Calculated properties

When the band of the S-H stretch of SH bonded to Mo (one mode per cell) at the reacting site after the step O-MoCl4* + H2S → O-MoCl3(SH)* + HCl (earlier: MoCl5 binds at O-H and loses Cl as HCl) on α-cristobalite SiO2(101) with 4.9 single silanols per nm² (1.6 nm² cell) is calculated with GGA-PBEsol (remark: the product may have lower forms), the mean internuclear distance r of the bonds taking part in the stretch is 1.365 Å.
We ran r2SCAN+rVV10 on the band of the C-H stretch of CH3 bonded to three Mo (the lower in wavenumber of 2 such; one mode per cell) at the reacting site after the step Pt(MeCp)Me3 → Pt(MeCp)Me2* + Me* on pristine Mo(110) (1.1 nm² surface cell) (remark: other bonds also changed, which the equation doesn't show; the product may have lower forms) and found that its mean internuclear distance r of the bonds taking part in the stretch is 1.127 Å and its Cartesian interatomic force constant along the bond is 22.2 eV/Å².